Computed values

amorphous As0.15Te0.61S0.24 was studied in r2SCAN with HSE06's shift (remark: a learned potential made the glass), where its refractive index at 1550 nm equals 4.364.
amorphous Si0.19Te0.5S0.31 was studied in r2SCAN with HSE06's shift (remark: a learned potential made the glass), where its refractive index at 1550 nm equals 3.116.
amorphous Ge50Sb13Si7S30 was studied in r2SCAN with HSE06's shift (remark: a learned potential made the glass), where its refractive index at 1550 nm equals 3.976.
Within r2SCAN with HSE06's shift, amorphous Ge0.2Sb0.05Te0.29S0.46 (remark: a learned potential made the glass) is found to have a refractive index at 1550 nm of 2.829.